At the HISS level, a (100) slab of In2Ga3As2Sb3 [Imm2] (t_film = 6.5 Å) shows an electron affinity (EA) of 4.52 eV.

According to r2SCAN meta-GGA, a (001) slab of Au2Ga5 [C2/c] (t_film = 9.8 Å) has an electron work function of 4.28 eV.

At the HISS level, a (11-20) slab of CaCdPH [P63mc] (t_film = 4.2 Å) shows a valence band maximum below the vacuum level of 5.28 eV.

At the HISS level, a Mg-for-Zn substitution in BaIrNiZn [R3m] (1 in every 8 substituted) shows a DOS within ~0.4 eV of E_F of 0.374 states/eV per atom.

According to HSEsol, a (10-10) slab of D019 Fe3Ga [P63/mmc] (t_film = 8.8 Å) has a net magnetization of 2.05 Bohr magnetons per atom.

According to HSE03, Zr4CoPt [P4/mcc] has a calculated band-gap energy of 0.00 eV.

According to HSE06 hybrid DFT, neutral H in an interstitial position in Ca3Mg7In4 [P-1] (28-atom supercell, referenced to the pure elements) (remark: doubtful: it includes the strain energy of another functional's geometry) has a formation enthalpy of 0.19 eV.

According to DFT (PBEsol), Sc5RhGa4 [P4/mmm] (remark: doubtful) has a DOS within ~0.2 eV of E_F of 0.447 states/eV per atom.